## La2Rh7 in R-3m, r2SCAN structure
PBEsol + Boltzmann transport with a constant mean free path results
remark: the same calculation in r2SCAN missed its lab check; so anisotropic that a polycrystal's value can lie far from the mean
initial slope dρ_H/dB of the ordinary Hall resistivity for B ∥ a at 295 K (negative if electron-like): 0.325 ×10⁻¹⁰ m³/C
weak-field ordinary Hall constant at 295 K for a c-axis field (positive if hole-like): 1.98 ×10⁻¹⁰ m³/C
ordinary ⟨R_H⟩ (295 K, B → 0, orientation average): 0.878 ×10⁻¹⁰ m³/C

## an isolated pair of neutral N and Cd atoms, lowest electronic state found, relative to the separate atoms
scalar-relativistic r²SCAN results
remark: not checked against measurements
interaction potential at an internuclear distance of 1 Å: 51.07 eV
interaction potential at an internuclear distance of 1.1 Å: 32.45 eV
interaction potential at an internuclear distance of 1.2 Å: 20.55 eV
interaction potential at an internuclear distance of 1.3 Å: 12.88 eV
interaction potential at an internuclear distance of 1.4 Å: 7.929 eV
interaction potential at an internuclear distance of 1.5 Å: 4.783 eV

## gas-phase reaction [PbI2]2 → 2 PbI2
ωB97M-V//PBE0-D3(BJ) results
remark: not checked against measurements
enthalpy change of dissociation at 298 K: 115.3 kJ mol⁻¹
ΔG (298 K, 1 bar): 61 kJ mol⁻¹
ΔG (500 K, 1 bar): 19 kJ mol⁻¹
ΔG (700 K, 1 bar): -23 kJ mol⁻¹

## Al(acac)Cl2* → Al(acac)Cl* + Cl* on the Al/Ni-terminated NiAl(110) surface, acac: acetylacetonate
rev-vdW-DF2 results
remark: this method missed its lab check
activation energy from the adsorbed reactant: 0.03 eV
apparent activation energy relative to the gas-phase reactant: -1.01 eV

## Al2O3 on the Ga-terminated GaAs(001) surface, Al atom (bonded to 5 O at 1.81 to 1.96 Å; 6.6 Å into the amorphous Al2O3 from the interface) in a stack
HSE06 results
remark: one small model of the interface
net charge on Al from ground-state IAO population analysis: 1.33 e

## the gas-phase ion-pair formation e⁻ + MoSF4 → MoSF3⁺ + F⁻ + e⁻
ωB97M-V//ωB97X-D3(BJ) results
remark: not checked against measurements
thermodynamic energy threshold E_thr at 0 K: 9.62 eV

## Co(0001) with an adatom, reaction Co(PF3)2* → Co(PF3)2(g) at the added Co atom (originally bonded to 3 Co), 1.31 nm² cell
RPBE//r²SCAN+rVV10 results
remark: not checked against measurements; a state may be metastable
desorption energy of the etching product: 2.15 eV

## β-Si3N4(0001) (NH2: 6.0 nm⁻², NH: 6.0 nm⁻²), band of the symmetric C-H stretch of CH3 bonded to N (4 modes per cell) at the reacting site after the step N-H* + Hf(NMe2)4 → N-Hf(NMe2)3* + HNMe2, lateral cell size 1.5 nm²
r²SCAN+rVV10 results
remark: the product may have lower forms
avg. bond length (stretching bonds): 1.104 Å
longitudinal Cartesian force constant between the bonded atoms: 26.6 eV/Å²

## subsurface interstitial S under the Ni/Si-terminated NiSi(111) surface, axes b < a < c, 1.3 S atoms/nm², most stable site 2.15 to 4.3 Å deep
RPBE on rescaled rev-vdW-DF2 geometries results
remark: the same calculation in rev-vdW-DF2 missed its lab check on pure metals; a host atom moved far off its site; metastable, as a structure with a displaced host atom lies over 1 eV lower
energy change on absorbing S from H2S(g) and releasing H2(g) (negative if energetically favourable): 3.42 eV
energy relative to adsorbed S: 4.34 eV

## O interstitial in amorphous In-Ga-O (In:Ga = 2:1), site whose q = 0 relaxed structure is a peroxide, In–O distances 2.14 and 2.15 Å to one O and 2.27, 2.28 and 2.63 Å to its partner
HSE06 results
remark: a learned potential made the glass; not checked against measurements, and a related check on crystals missed; one site in one model; includes a lasting rearrangement of the glass
(0/2-) CTL above the VBM: 1.75 eV

## aqueous conversion of [Al(C6H5O2)(H2O)4]²⁺ (octahedral, singlet, ligand bound by 1 phenolic O and 1 phenolic OH, protonated at coordinated phenolic O) to [Al(C6H5O2)(H2O)5]²⁺ (octahedral, singlet, ligand bound by 1 phenolic O, protonated at phenolic O), balanced by liquid water; ligand, in any protonation state: catecholate
ωB97M-V/SMD//B3LYP-D4 with no outer waters results
remark: not checked against measurements
standard Gibbs energy change (ΔG°, 25 °C): 8.7 kJ mol⁻¹

## non-crystalline Ta2O5 with 4.7 surface OH groups per square nanometer, reaction [C2H3O2]* + MoO2Cl2 → Cl* + [C2H3O2]MoO2Cl* at a full inhibitor layer of acetic acid (bound by AcOH + OH* → C2H3O2* + H2O; 3.9 per nm²), less one molecule per cell,, lateral cell area: 1.27 nm²
r²SCAN+rVV10 results
remark: not checked against measurements; one patch of a glass that a learned potential made; the slab has a lower form
ΔE‡ relative to the separated reactants: -1.09 eV
E_a from the adsorbed state: 0.74 eV

## non-crystalline HfO2 with 6.7 surface OH groups per square nanometer, reaction Hf(NMe2)4 → HfC8H24N4(H)* (in which the surface's O-H bond parts, with what it took from the surface in brackets; Hf(NMe2)4 = tetrakis(dimethylamido)hafnium) at a full inhibitor layer of methanethiol (bound by MeSH + OH* → CH3S* + H2O; 3.3 per nm²), 1.19 nm² surface unit cell, gas-phase pressure of 10 Pa
transition-state theory on rev-vdW-DF2//r²SCAN+rVV10 results
remark: not checked against measurements; from a constrained structure, not a true saddle; one patch of a glass that a learned potential made; the product can fall back, so it assumes a further step that takes 1 s; with estimated vibrations
lg(r_net / s⁻¹) per site, competing pathways excluded, T = 150 °C: -4.5
lg(r_net / s⁻¹) per site, competing pathways excluded, T = 250 °C: -7.6
lg(r_net / s⁻¹) per site, competing pathways excluded, T = 350 °C: -9.7

## non-crystalline SiO2 with 4.1 surface OH groups per square nanometer, reaction O-H* + HfI4 → O-HfI3* + HI at a full inhibitor layer of trimethoxy(propyl)silane (bound by Si(nPr)(OMe)3 + H* → SiC5H13O2* + CH4O; 2.8 per nm²), less one molecule per cell,, lateral cell area: 1.45 nm²
HSE06-D3(BJ)//r²SCAN+rVV10 results
remark: not checked against measurements; one patch of a glass that a learned potential made; the slab has a lower form
ΔE‡ relative to the separated reactants: -1.08 eV
E_a from the adsorbed state: 0.47 eV
TS energy on the inhibited surface relative to that on the uninhibited surface, each at its best site: -0.14 eV
reaction energy from the separated reactants to the adsorbed products: -1.46 eV
E(separated products) − E(separated reactants): -1.03 eV

## Ag single atom on defective free-standing 1H-MoS2 monolayer with one missing Mo atom, relaxed adsorbed position, 80 atoms per periodic cell of the sheet
r²SCAN+rVV10 results
highest occupied molecular orbital (HOMO) energy with respect to the vacuum on the atom's side of the sheet: -5.63 eV
E_LUMO − E_vac (atom side): -5.21 eV

## bare Rh(111) surface, reaction SiH2Cl2 → SiH2Cl* + Cl* (dissociative adsorption), 0.99 nm² slab cell
r²SCAN+rVV10 results
remark: r2SCAN+rVV10's magnetism here may be an artefact
ZPE correction to the adsorption energy of the unreacted adsorbed state: -0.01 eV

## CH3C(C)C(CH3)O + O → CH3C(C)C(CH2)O + OH reaction with all species adsorbed on Ru(0001)
RPBE//rev-vdW-DF2 results
remark: not checked against measurements
ΔE_rxn (species adsorbed separately): 0.81 eV

## 3C-SiC, Al interstitial (Al_i), at the chemical-potential limit giving the lowest formation energy, Δμ(Al) = 0 eV (elemental reference)
r²SCAN with HSE06 band edges results
remark: a lower state may be missing; not checked against measurements
defect formation energy at the valence band maximum (q = +2): 2.73 eV

## Ca,O-codoped wurtzite Al0.67Sc0.33N with 2.08% of the cation sites occupied by Ca and 2.08% of the anion sites by O, unstressed, disorder represented by a single Al31Sc16CaN47O quasirandom cell
LDA results
remark: the same calculation in r2SCAN+rVV10 missed its lab check
high-frequency relative permittivity ε_∞ perpendicular to c: 5.37
ε_∞,∥: 5.65

## Au single atom on free-standing 1H-phase MoS2 monolayer with one Re dopant occupying one Mo site
rev-vdW-DF2 on r²SCAN+rVV10 geometries results
remark: the same calculation in r2SCAN+rVV10 missed its lab check
maximum binding energy over all sites, relative to the free atom (positive = bound): 1.51 eV
ΔE_TS for atom permeation, referenced to the gas-phase atom: 4.06 eV
relative energy of the deepest site (zero: adatom on pristine sheet): -0.61 eV
energy relative to an adatom on the pristine sheet at the transition state for passing through: 4.96 eV

## aqueous reaction Si(NH2)2F-NHSiH3 + HF2⁻ (Si–N scission, SiN_x cluster model), explicit solvation by 2 further H2O, 1 mol dm⁻³ etchant, by an associative mechanism
ωB97M-V/SMD//B3LYP-D4 results
remark: this method missed its lab check; probably overstates the barrier, as another protonated group would leave first; ωB97M-V's Si-N barriers are far below those from measured etch rates
maximum Gibbs energy rise from the reactants or any minimum to a later transition state at 25 °C: 57.8 kJ mol⁻¹
log₁₀(k_TST/s⁻¹) per bond (25 °C, [etchant] = 1 M): 2.7

## SiF3N(CH3)2* ⟶ SiF2N(CH3)2* + F* at the Ni-terminated (100) facet of δ-phase Ni2Si (lattice constants b < a < c)
optB88-vdW//rev-vdW-DF2 results
remark: not checked against measurements
ΔE_rxn (species adsorbed separately): -0.08 eV

## SiOCN (amorphous, 11 at% H, model formula Si40O40N18C10H14), one Ar atom, at one cell's bottleneck, in a ring of 8 Si, 1 C, 2 N and 5 O atoms, centred 2.12 Å from the nearest atom of the undisturbed glass, closest contact Ar to H 2.34 Å, at the transition state
r²SCAN+rVV10 results
remark: the glass is a bond-switching model
Bader effective charge of argon: -0.01 e
maximum displacement magnitude among the glass matrix atoms: 0.27 Å
strain energy stored in the glass: 0.14 eV

## amorphous Si42C10O64 cell representing H-free SiOC with 9 at.% C, reaction Si-O + NH3 → Si-NH2 + H-O of one molecule with one Si-O bond, at one Si–O–Si bridge of 125° chosen for a low-energy transition state and product, scissile bond 1.68 Å, 3 O and 1 C around the attacked Si, 2 Si around the leaving O
r²SCAN on r²SCAN+rVV10 geometries results
remark: the same calculation in r2SCAN+rVV10 missed its lab check on reaction energies; the glass is a bond-switching model
E(product) − E(empty glass) − E(free molecule): -0.90 eV